First-principles data

Within HSE06 hybrid DFT, KPuCl5 (C2/c) is found to have a calculated band gap of 2.5 eV.
Within HSE06 hybrid DFT, Cs₄KCr₃Cl₁₂ (I4/mmm) is found to have a calculated band gap of 1.4 eV.